Computed values

Q: What does DFT-r2SCAN give for ZnAlPS in R3m?
A: The elastic constant (C11) is 150 GPa, the elastic constant (C12) is 53.3 GPa, the elastic constant (C13) is 44.4 GPa, the elastic constant (C33) is 164 GPa, the elastic constant (C44) is 38.6 GPa and the elastic constant (C14) is -14.2 GPa.

Task: estimate the DFT-r2SCAN result for SbB3O6 in C2.
Answer: elastic constant (C46) -4.0 GPa

Q: What does r²SCAN+U and PBEsol+U give for Zn4CoO5 in No. 156?
A: The elastic constant (C11) is 207 GPa, the elastic constant (C12) is 129 GPa, the elastic constant (C13) is 114 GPa, the elastic constant (C33) is 218 GPa, the elastic constant (C44) is 35.9 GPa and the elastic constant (C14) is -0.9 GPa.

Task: estimate the r²SCAN+rVV10 and HSE06 result for ZnMnAl4Se8 in No. 81.
Answer: elastic constant (C11) 63.4 GPa, elastic constant (C12) 30.4 GPa, elastic constant (C13) 36.8 GPa, elastic constant (C33) 67.0 GPa, elastic constant (C44) 36.1 GPa and elastic constant (C66) 32.3 GPa